Computed values

HSE06 predicts that holes in PrAgPb (space group P6₃mc) has a Seebeck coefficient at 600 K (doping 1e+18 per cm³) of -25 μV/K, a Seebeck coefficient at 600 K (doping 1e+19 per cm³) of -25 μV/K, a Seebeck coefficient at 600 K (doping 1e+20 per cm³) of -20 μV/K and a Seebeck coefficient at 600 K (doping 1e+21 per cm³) of 19 μV/K.
HSE06 + SOC predicts that holes in BaLa₂O₄ (space group Cmcm) has a Seebeck coefficient at 600 K (doping 1e+18 per cm³) of 789 μV/K, a Seebeck coefficient at 600 K (doping 1e+19 per cm³) of 590 μV/K, a Seebeck coefficient at 600 K (doping 1e+20 per cm³) of 392 μV/K and a Seebeck coefficient at 600 K (doping 1e+21 per cm³) of 194 μV/K.
HSE06 + SOC predicts that electrons as charge carriers in ordered ZnTe₀.₈S₀.₂ (space group Imm2) has a Seebeck coefficient at 600 K (doping 1e+18 per cm³) of -346 μV/K, a Seebeck coefficient at 600 K (doping 1e+19 per cm³) of -165 μV/K and a Seebeck coefficient at 600 K (doping 1e+20 per cm³) of -64 μV/K.
r²SCAN + SOC gives holes in CuGaTe₂ (space group R3m) (remark: The undoped crystal's own electrons and holes change the coefficient by 10 μV/K or more up to 10²⁰ per cm³ at 300 K, up to 10²¹ at 600 K and up to 10²¹ at 900 K, and the second set's often at heavier doping and lower temperature too. Those values, of which some even have their sign reversed, hang on the overlap, and on giving electrons and holes the same relaxation time. r2SCAN can close a real gap. HSE06 gives these bands no gap) a Seebeck coefficient at 600 K (doping 1e+18 per cm³) of -38 μV/K, a Seebeck coefficient at 600 K (doping 1e+19 per cm³) of -37 μV/K, a Seebeck coefficient at 600 K (doping 1e+20 per cm³) of -30 μV/K and a Seebeck coefficient at 600 K (doping 1e+21 per cm³) of 39 μV/K.
r²SCAN + SOC predicts that holes in ordered In₀.₅Al₀.₅Se (space group I4/mcm) (remark: The undoped crystal's own electrons and holes change the coefficient by 10 μV/K or more up to 10²¹ per cm³ at 300 K, up to 10²¹ at 600 K and up to 10²¹ at 900 K, and the second set's often at heavier doping and lower temperature too. Those values, of which some even have their sign reversed, hang on the overlap, and on giving electrons and holes the same relaxation time. r2SCAN can close a real gap. HSE06 gives these bands no gap) has a Seebeck coefficient at 600 K (doping 1e+18 per cm³) of 0 μV/K, a Seebeck coefficient at 600 K (doping 1e+19 per cm³) of 1 μV/K, a Seebeck coefficient at 600 K (doping 1e+20 per cm³) of 9 μV/K and a Seebeck coefficient at 600 K (doping 1e+21 per cm³) of 52 μV/K.
HSE06 + SOC predicts that electrons in HfNiSi (space group Pnma) has a Seebeck coefficient at 600 K (doping 1e+18 per cm³) of -34 μV/K, a Seebeck coefficient at 600 K (doping 1e+19 per cm³) of -36 μV/K, a Seebeck coefficient at 600 K (doping 1e+20 per cm³) of -46 μV/K and a Seebeck coefficient at 600 K (doping 1e+21 per cm³) of -75 μV/K.
r²SCAN + SOC predicts that holes in stannite-type CuZn₂InSe₄ (remark: The undoped crystal's own electrons and holes change the coefficient by 10 μV/K or more up to 10¹⁸ per cm³ at 600 K and up to 10¹⁹ at 900 K, and the second set's often at heavier doping and lower temperature too. Those values, of which some even have their sign reversed, hang on the gap, and on giving electrons and holes the same relaxation time. r2SCAN usually makes a gap too narrow. HSE06 gives these bands a gap of 1.37 eV) has a Seebeck coefficient at 600 K (doping 1e+18 per cm³) of 663 μV/K, a Seebeck coefficient at 600 K (doping 1e+19 per cm³) of 478 μV/K, a Seebeck coefficient at 600 K (doping 1e+20 per cm³) of 288 μV/K and a Seebeck coefficient at 600 K (doping 1e+21 per cm³) of 133 μV/K.
HSE06 + SOC gives electrons as charge carriers in Au₂SnF₈ (space group P1̄) a Seebeck coefficient at 600 K (doping 1e+18 per cm³) of -804 μV/K, a Seebeck coefficient at 600 K (doping 1e+19 per cm³) of -606 μV/K, a Seebeck coefficient at 600 K (doping 1e+20 per cm³) of -407 μV/K and a Seebeck coefficient at 600 K (doping 1e+21 per cm³) of -204 μV/K.
HSE06 + SOC predicts that holes in BaMg₂Se₃ (space group Immm) has a Seebeck coefficient at 600 K (doping 1e+18 per cm³) of 506 μV/K, a Seebeck coefficient at 600 K (doping 1e+19 per cm³) of 312 μV/K, a Seebeck coefficient at 600 K (doping 1e+20 per cm³) of 150 μV/K and a Seebeck coefficient at 600 K (doping 1e+21 per cm³) of 120 μV/K.
HSE06 + SOC predicts that holes in Bi₂ZnO₄ (space group C2/m) has a Seebeck coefficient at 600 K (doping 1e+18 per cm³) of 615 μV/K, a Seebeck coefficient at 600 K (doping 1e+19 per cm³) of 418 μV/K, a Seebeck coefficient at 600 K (doping 1e+20 per cm³) of 232 μV/K and a Seebeck coefficient at 600 K (doping 1e+21 per cm³) of 112 μV/K.
HSE06 + SOC predicts that holes in CsMo₃S₃ (space group P6₃/m) has a Seebeck coefficient at 600 K (doping 1e+18 per cm³) of -2 μV/K, a Seebeck coefficient at 600 K (doping 1e+19 per cm³) of 0 μV/K and a Seebeck coefficient at 600 K (doping 1e+20 per cm³) of 5 μV/K.
r²SCAN + SOC predicts that holes in Cs₂NaTlF₆ (space group Fm3̄m) (remark: The holes are so heavy that they may hop rather than move in bands, which the calculation assumes) has a Seebeck coefficient at 600 K (doping 1e+18 per cm³) of 904 μV/K, a Seebeck coefficient at 600 K (doping 1e+19 per cm³) of 706 μV/K, a Seebeck coefficient at 600 K (doping 1e+20 per cm³) of 507 μV/K and a Seebeck coefficient at 600 K (doping 1e+21 per cm³) of 308 μV/K.
HSE06 + SOC gives holes in low-BaSi₂O₅ (remark: The holes are so heavy that they may hop rather than move in bands, which the calculation assumes) a Seebeck coefficient at 600 K (doping 1e+18 per cm³) of 828 μV/K, a Seebeck coefficient at 600 K (doping 1e+19 per cm³) of 629 μV/K, a Seebeck coefficient at 600 K (doping 1e+20 per cm³) of 431 μV/K and a Seebeck coefficient at 600 K (doping 1e+21 per cm³) of 236 μV/K.
r²SCAN + SOC predicts that electrons as charge carriers in h-BaTiO₃ has a Seebeck coefficient at 600 K (doping 1e+18 per cm³) of -584 μV/K, a Seebeck coefficient at 600 K (doping 1e+19 per cm³) of -388 μV/K, a Seebeck coefficient at 600 K (doping 1e+20 per cm³) of -215 μV/K and a Seebeck coefficient at 600 K (doping 1e+21 per cm³) of -140 μV/K.
HSE06 + SOC predicts that holes in Sr2ZnMoO6 (space group Fm-3m) has a Seebeck coefficient at 600 K (doping 1e+18 per cm³) of 810 μV/K, a Seebeck coefficient at 600 K (doping 1e+19 per cm³) of 611 μV/K, a Seebeck coefficient at 600 K (doping 1e+20 per cm³) of 413 μV/K and a Seebeck coefficient at 600 K (doping 1e+21 per cm³) of 218 μV/K.
HSE06 + SOC predicts that electrons as charge carriers in scheelite-type CaWO₄ has a Seebeck coefficient at 600 K (doping 1e+18 per cm³) of -760 μV/K, a Seebeck coefficient at 600 K (doping 1e+19 per cm³) of -562 μV/K, a Seebeck coefficient at 600 K (doping 1e+20 per cm³) of -365 μV/K and a Seebeck coefficient at 600 K (doping 1e+21 per cm³) of -181 μV/K.